DFT results

vapor-phase Si2H5(NiPr2) splitting into neutral SiH2(NiPr2) and SiH3 fragments (parent molecule: (diisopropylamino)disilane) was studied in r2SCAN-D4//ωB97X-D3(BJ) (remark: not checked against measurements), where its energy required to break the bond at T = 0 K equals 2.88 eV.

Within r2SCAN+rVV10, Zn and Mo co-doped wurtzite AlN (25% and 8.33% of cation sites, respectively) (stress-free, Al32Zn12Mo4N48 SQS supercell, one configuration) is found to have an effective coordination number (ECN) of Al of 3.9, a mean bond length around Al of 1.886 Å, an effective coordination number (ECN) of Mo of 3.8, a mean bond length around Mo of 1.867 Å, an effective coordination number (ECN) of Zn of 3.7 and a mean bond length around Zn of 2.006 Å.

The reaction H* + H* → H2(g) (recombinative desorption) with one atom from each of two neighbouring top atoms that aren't dimerised (GeH-H and GeH-H) on H-covered Ge(001)-2×1, strained by +1.5% in its plane (2.64 nm² cell) was studied in HSE06-D3(BJ)//r2SCAN+rVV10 (remark: r2SCAN+rVV10 missed its lab check on barriers; a lower path may exist), where its E_act equals 2.09 eV and its reverse reaction barrier relative to the adsorbed product state equals 2.09 eV.

Within LDA on r2SCAN+rVV10 geometries, an Sc_Al + O_N complex at the (10-10)-plane 180° domain wall in wurtzite AlN (inversion boundary IDB* with zigzag structure, defect charge state +1, located at (0.333, 0.667, 0) and (0.333, 0.667, 0.5) of the paraelectric parent cell, periodic wall area 93 Å² per defect, wall moved without bending) (remark: not checked against measurements) is found to have a clean-wall barrier for an equal wall area of 2.976 eV.

anatase TiO2 co-doped with 1 Sr on Ti and 2 F on O sites per 8 formula units (energetically most favorable arrangement found, stress-free cell (P-42m)) was studied in PBEsol (remark: not checked against measurements), where its lowest zone-center optical phonon frequency of the 24-atom cell without LO-TO splitting equals 60 cm^-1 and its maximum zone-center optical frequency ω_max for the 24-atom cell excluding LO-TO splitting equals 824 cm^-1.

Within B2GP-PLYP-D3(BJ)//ωB97X-D3(BJ), the dissociation of InFCl2 into InFCl and Cl in the gas phase (remark: not checked against measurements) is found to have an energy required to break the bond at T = 0 K of 3.57 eV.

Within r2SCAN+rVV10//rev-vdW-DF2, the reaction Ru(cymene)* → Ru(cyclo[C(CH(CH2)(CH3))CHCHC(CH3)CHCH])* + H* on Ru(10-15) (cymene: p-cymene) (remark: this method puts whole depositions too far uphill) is found to have a reaction energy relative to isolated adsorbed species, without coadsorbate interactions of -0.40 eV.

Within DD-r2SCAN, interstitial silicon in β-silicon nitride (spin magnetic moments of 1 and 0 μB in charge states -1 and -2, respectively) is found to have a (−2/−1) double acceptor level above the valence band of 5.30 eV and a (−2/−1) double acceptor level below the conduction band of 1.66 eV.

SnO2 (P42/mnm) with Ta on 3.12% of the Sn sites (8.6×10²⁰ cm⁻³) (periodic array of neutral dopants, at the undoped r2SCAN lattice, no spin-orbit coupling) was studied in HSE06 on r2SCAN geometries (remark: not checked against measurements), where its mean energy of the lowest Ta d level in the conduction band (above the valence band edge) equals 4.48 eV, its bottom of the lowest Ta d level in the conduction band (above the valence band edge) equals 4.43 eV, its top of the lowest Ta d level in the conduction band (above the valence band edge) equals 4.51 eV, its filling of the lowest Ta d level in the conduction band equals 0.0 % and its share on Ta of the lowest Ta d level in the conduction band equals 60 %.

Interstitial Hf in monoclinic HfO2 in P21/c (charge +3, spin 1/2, about C1 symmetry, nucleus: O with 4 Hf at 2.03 to 2.29 Å, 4.29 Å from the atom with the most spin) was studied in PBEsol on HSE06 geometries, where its Fermi contact hyperfine coupling a_iso of ¹⁷O equals -0.06 MHz, its ¹⁷O dipolar hyperfine coupling T (A∥ = a_iso + 2T) equals -3.38 MHz, its electric quadrupole interaction constant eQV_zz/h of O-17 equals 1.22 MHz and its net spin within the atom's Voronoi cell equals 0.027 electrons.

Tricarbonyl(trimethylenemethane)ruthenium adsorbed on a full inhibitor layer of (3-aminopropyl)triethoxysilane (bound by APTES + H* → SiC7H18NO2* + C2H6O; 1.4 per nm²) on amorphous SiO2 with 4.1 OH per nm² (1.45 nm² cell) was studied in r2SCAN+rVV10 (remark: not checked against measurements; one patch of a glass that a learned potential made; the slab has a lower form), where its energy of molecular adsorption, with negative values meaning bound equals -0.64 eV.

polar o-ZrO2 with 6.25% of the cations replaced by Y and 1.56% of the O sites left vacant as compensation ((001) thin film, in-plane biaxial strain 0%, one Zr30Y2O63 quasirandom supercell, homogeneous ferroelectric switching along the polar/spacer layer-exchange path) was studied in r2SCAN+rVV10 (remark: not checked against measurements), where its energy barrier for polarization reversal equals 34.1 meV per formula unit, its reaction energy of polarization switching, E_final − E_initial, without dopant rearrangement equals 16.5 meV per formula unit and its Ps along c (ΔP/2) equals 47.6 μC cm⁻².